Computed values

NaAlThO4 (Pnma, no. 62) by DFT-HSE06 → calculated band gap 5.23 eV